First-principles data

DFT (PBEsol) predicts that CrRh5 in P4/mmm (+1.2% uniaxial strain along [100]) has a density of states within about 0.2 eV of the Fermi level of 1.143 states/eV per atom, an energy relative to the unstrained cell of 2.550 meV/atom and a uniaxial stress, positive in tension of 5.242 GPa.

r2SCAN meta-GGA predicts that AlIn4AsSb4 in #160 has a density of states within about 0.2 eV of the Fermi level of 0.034 states/eV per atom.

SCAN+rVV10 predicts that Cr3NbC4 in #221 has a density of states within about 0.2 eV of the Fermi level of 0.514 states/eV per atom, a spin polarisation near the Fermi level of 77.87 % and a largest spin moment on one atom of 2.398 μB.

DFT (PBEsol) predicts that NiPtCo4Fe4 in #38 (-1.5% uniaxial deformation along [001]) has a density of states within about 0.2 eV of the Fermi level of 1.120 states/eV per atom, a spin polarisation near the Fermi level of -35.40 %, a largest spin moment on one atom of 2.614 μB, an energy relative to the unstrained cell of 1.342 meV/atom and a uniaxial stress, positive in tension of -2.094 GPa.

vdW-DF2 predicts that In5AsSb4 in #166 (pressurized to 4 GPa) has a density of states within about 0.2 eV of the Fermi level of 0.616 states/eV per atom.

GAM gives PtCoMnV in #47 (remark: doubtful) a density of states within about 0.2 eV of the Fermi level of 0.827 states/eV per atom, a mean Fermi velocity of 2.890 10⁵ m/s, a spin polarisation near the Fermi level of -81.37 %, a largest spin moment on one atom of 3.014 μB, a magnetocrystalline anisotropy (positive for an easy axis) of -0.359 meV/atom and a magnetocrystalline anisotropy per volume (positive for an easy axis) of -4.740 MJ/m³.

LAK predicts that NbHf2Se3Te3 in #156 (+2% biaxial strain in (0001), no Poisson relaxation) has a density of states within about 0.2 eV of the Fermi level of 0.426 states/eV per atom.

optB88-vdW predicts that CuCdTa in #129 has a density of states within about 0.2 eV of the Fermi level of 0.573 states/eV per atom.

mBEEF predicts that InCr in #227 has a density of states within about 0.2 eV of the Fermi level of 0.455 states/eV per atom, a mean Fermi velocity of 6.898 10⁵ m/s and a largest spin moment on one atom of 3.974 μB.

AM05+SOC predicts that Sn2GaFe3 in #191 (remark: not the ground state) has a density of states within about 0.2 eV of the Fermi level of 0.541 states/eV per atom, a largest spin moment on one atom of 1.800 μB and a largest orbital moment on one atom, in size of 0.068 μB.

AM05 gives TaCa3O6 in #12 (under biaxial strain of +4.5% in the (100) plane) a density of states within about 0.2 eV of the Fermi level of 0.867 states/eV per atom, an energy relative to the unstrained cell of 32.42 meV/atom and a mean in-plane stress, positive in tension of 8.377 GPa.

DFT (PBEsol) gives Al4Pd5Hf in #123 a density of states within about 0.2 eV of the Fermi level of 0.491 states/eV per atom.

WC gives B2 GaCo a density of states within about 0.2 eV of the Fermi level of 0.711 states/eV per atom and a mean Fermi velocity of 2.629 10⁵ m/s.

r2SCAN meta-GGA predicts that Pd2FeMn in #139 (remark: not the ground state) has a density of states within about 0.2 eV of the Fermi level of 0.575 states/eV per atom, a mean Fermi velocity of 3.992 10⁵ m/s, a spin polarisation near the Fermi level of -62.88 %, a shear modulus (Hill average) of 55.68 GPa, a Young's modulus (Hill average) of 149.2 GPa and an elastic constant C11 of 205.0 GPa.

r2SCAN meta-GGA gives MoTiTa2Si4 in #25 (-0.5% uniaxial deformation along [010]) a density of states within about 0.2 eV of the Fermi level of 0.401 states/eV per atom, an energy relative to the unstrained cell of 0.269 meV/atom and a uniaxial stress, positive in tension of -1.011 GPa.

DFT (PBEsol) gives Y4GeAsSe2 in #10 a density of states within about 0.2 eV of the Fermi level of 0.234 states/eV per atom.